First-principles data

Sc$_{2}$CuSe(001) slab (Cmcm), film thickness 11.6 Å / HSE06 (remark: doubtful: it includes the strain energy of another functional's geometry) / surface formation energy: 1.15 J/m2
CaLaAgSe3 (P21/m), (001) surface, 17.9 Å film / HSE06 / surface formation energy: 0.33 J/m2
Ir$_{2}$ZnAl(110) slab (Fm$\bar{3}$m), film thickness 6.3 Å / WC (remark: doubtful: it includes the strain energy of another functional's geometry) / surface formation energy: 2.31 J/m2
K2PdF4 (C2/m), (110) surface, 15.0 Å film / CHGNet 0.3.0+D3(BJ) (machine-learned potential) / surface formation energy: 0.38 J/m2
TiMo$_{2}$Al$_{2}$(100) slab (P4/mbm), film thickness 6.7 Å / HSE06 (remark: doubtful: it includes the strain energy of another functional's geometry) / surface formation energy: 2.98 J/m2
YAsSe(010) slab (Pnma), film thickness 3.9 Å / HSE06 (remark: doubtful: it includes the strain energy of another functional's geometry) / surface formation energy: 0.52 J/m2
SrRuGe3 (P63/mmc), (10-10) surface, 10.6 Å film / HSE06 (remark: doubtful: it includes the strain energy of another functional's geometry) / surface formation energy: 1.20 J/m2
AuAgIn$_{4}$(101) slab (P4/mmm), film thickness 7.6 Å / r2SCAN+SOC / surface formation energy: 0.63 J/m2
CaAlSiH(11$\bar{2}$0) slab (P3m1), film thickness 8.2 Å / AM05 / surface formation energy: 1.01 J/m2
AuAg(10$\bar{1}$0) slab (P$\bar{3}$m1), film thickness 9.9 Å / EAM (force field) (remark: doubtful: the cells may differ in a second way, such as a distortion that only some of them made, so their differences needn't come from the stated change) / surface formation energy: 0.94 J/m2
MgS$_{2}$(110) slab (Pa$\bar{3}$), film thickness 8.6 Å / SevenNet-0 (machine-learned potential) / surface formation energy: 0.62 J/m2
LaCr$_{2}$P$_{2}$(101) slab (I4/mmm), film thickness 3.6 Å / rev-vdW-DF2 (remark: doubtful: it includes the strain energy of another functional's geometry) / surface formation energy: 1.76 J/m2